Computed values

We ran r2SCAN meta-GGA on a neutral In interstitial in Sc2YInO6 (R3) (40-atom cell, from the pure elements) (remark: doubtful: it includes the strain energy of another functional's geometry) and found that its formation energy is 6.9 eV.
We ran DFT-LDA on $\mathrm{H_{i}}^{0}$ in B20 cobalt monosilicide (32-atom cell, Si-rich) (remark: doubtful: it includes the strain energy of another functional's geometry) and found that its formation energy is 0.4 eV.